First-principles data

Crystal & Symmetry & Method & Remark & Energy relative to the composition-weighted average of PdRuSi and PdPtSi in their P-62m forms [meV per atom] \\
\hline
Pd3RuPt2Si3 & Amm2 & DFT (PBE) & doubtful: it includes the strain energy of another functional's geometry & -8.110 \\